Formula & Symmetry & Method & Remark & Effective mass of electrons [m₀] \\
\hline
H$_{2}$AsPZrO$_{6}$ & P3m1 & HLE17 & doubtful & 1.37 \\
BaBi$_{2}$ZrO$_{6}$ & R$\bar{3}$ & DFT (r2SCAN) & - & 0.62 \\
MgLi$_{2}$SiTe$_{4}$ & I$\bar{4}$2m & DFT-PBEsol & - & 0.34 \\
Rb2KInBr4 & P2/m & DFT-PBEsol & - & 0.54 \\
RbNaTl2BrCl3 & Pm & EV93 & - & 0.90 \\
CaYAgTe$_{3}$ & Cmcm & r²SCAN+SOC & - & 0.72 \\
NaMgZnBO3Br2 & R3 & mBEEF & - & 0.45 \\
Rb$_{6}$Te$_{2}$SeS & P3 & DFT (r2SCAN) & doubtful & 0.49 \\